Calculated properties

* α-cristobalite SiO2(101) with 4.9 single silanols per nm², reaction O-HfCl3* + H2O + H2O → O-HfCl2(OH)* + HCl + H2O (co-reactant's ligand exchange; following O-H* + HfCl4 → O-HfCl3* + HCl; the grafted Hf is bonded to one O and one OH of the surface), 1.63 nm² cell: transition-state theory on rev-vdW-DF2//r2SCAN+rVV10 (remark: r2SCAN+rVV10 missed its lab check on barriers; a lower path may exist; the products lie above the transition state; the saddle may be that of another motion) log10(k/s⁻¹) from the adsorbed state at 100 °C -2.1, log10(k/s⁻¹) from the adsorbed state at 200 °C 1.1, log10(k/s⁻¹) from the adsorbed state at 300 °C 3.2, log10(k/s⁻¹) from the adsorbed state at 400 °C 4.6
* structurally rearranged OH-functionalized amorphous InGaZnO4 surface following OH-to-F ligand exchange at 5.2 nm⁻², reaction OH(surface) + HF(g) → F(surface) + H2O(g), 1.16 nm² surface cell: rev-vdW-DF2//r2SCAN+rVV10 (remark: not checked against measurements; one patch of a glass that a learned potential made) mean energy change of the reaction on going from zero to this coverage -0.15 eV, mean ΔE_rxn from 3.4 nm⁻² up to this coverage -0.02 eV